Crystal  Case  Theory  Remark  Segregation energy from a substitutional site in bulk Cu (negative if bound) (most stable site) [eV]
Zr impurity at a Σ19 [1-10](331) symmetric tilt GB in fcc Cu  one solute atom per 1.11 nm²  r2SCAN  this method missed its lab check  -0.77